Computed values

(100)-oriented A15 Nb$_{3}$Pt surface (Pm$\bar{3}$n), outermost layer half a plane of Nb, subsurface Nb$_{2}$Pt
functional: r2SCAN
direction-averaged surface stress (tensile positive): 2.9 N/m

Ta$_{3}$O$_{6}$N (Cm), V$_\text{N}$ defect, site at 0.94 0 0.79, multiplicity 2, Wyckoff letter a
functional: r2SCAN with HSE06 band edges
remark: further charges may be stable; By its imaginary polar vibration the perfect crystal would distort at 0 K, and these numbers are for the undistorted form
photoluminescence linewidth at 300 K for recombination of a valence-band hole with the defect in charge state +2: 0.65 eV

AuSn2 (Pbca), dilute Si solute
functional: r2SCAN
remark: it replaces Sn
solution enthalpy at the solid solubility limit: 0.61 eV
volume change ΔV: -10.2 Å³ per solute atom

BYNO (Ba$_{2}$YNbO$_{6}$) (Fm$\bar{3}$m), (111) facet, outermost layer half a plane of Y, subsurface BaO$_{3}$, from the bulk band edges
functional: HSE06
ionization energy: 3.75 eV